DFT results

At the HSE06 + transition-state theory with a kT/h prefactor level, a Si dangling bond (backed by three Si, a centre of the Pb family) near the interface of SiO$_{2}$/Si(001) interface (0.9 Å into the Si from interface 1, total charge 0, reaction: Si-H + HF → Si-F + H2) (remark: one path at one site in one model; not checked against measurements) shows a log10 k$_{f}$ (k$_{f}$ in s⁻¹, ZPE-corrected) at 125 °C of -4.5, a log10 k$_{f}$ (k$_{f}$ in s⁻¹, ZPE-corrected) at 400 °C of 2.9, a log10 of the ZPE-corrected reverse rate constant in s⁻¹ at 125 °C of -15.6 and a log10 of the ZPE-corrected reverse rate constant in s⁻¹ at 400 °C of -3.7.